Computed values

formula & symmetry & system & functional & remark & result \\
\hline
Ti$_3$CN$_2$ & P$\bar{3}$m1, no. 164 & neutral vacant Ti site (site 1 of 3), 48-atom supercell, elemental reference states & PBEsol & - & formation energy 4.09 eV \\
(010) CoAgSn$_2$ surface & Pmn2$_1$, no. 31 & thickness t = 20.7 Å & PBE & - & mean distance to the nearest neighbour 2.657 Å; distance between the film's outermost nuclei 20.33 Å; shortest distance between two atoms 2.575 Å \\
Si3CGe2 & P3m1 & (11-20) surface, 3.6 Å film & PBE & doubtful: it includes the strain energy of another functional's geometry & surface energy 0.44 J/m² \\
ZrTi$_3$N$_4$ & Pm$\bar{3}$m, no. 221 & - & PBEsol & - & density of states within about 0.4 eV of the Fermi level 0.412 states/eV per atom \\
GaBPAs & P3m1, no. 156 & neutral Ga self-interstitial, 36-atom supercell, elemental reference states & r2SCAN & - & formation energy 2.47 eV \\
(100) K$_3$PtO$_2$ surface & P4$_2$/mnm, no. 136 & thickness t = 9.4 Å & rev-vdW-DF2 & - & work function 2.76 eV \\
A15 Mo$_3$Ga & - & substitutional Zn on the Ga site, 1 of 8 replaced & PBEsol & - & substitution energy 0.74 eV \\
(11$\bar{2}$0) InGaPAs surface & R3m, no. 160 & thickness t = 8.3 Å & HSE06@PBE & - & calculated band gap 1.79 eV \\
GaBAsSb & R3m & - & PBE+D3 & - & hole mass (harmonic mean over directions) 0.159 m_e \\
Sn3SiC4 & P-43m & - & optB88-vdW & - & volume 14.9 Å³ per atom \\
silver(II,III) oxide & P2$_1$/c, no. 14 & neutral O self-interstitial, supercell size: 28 atoms, chemical potential limit: Ag-rich & PBEsol & - & formation energy 1.14 eV \\
vanadium disulfide & P6$_3$/mmc, no. 194 & 2D sheet, number of layers: 4 & PBE+D3(BJ) & - & magnetic moment 0.27 μB per atom \\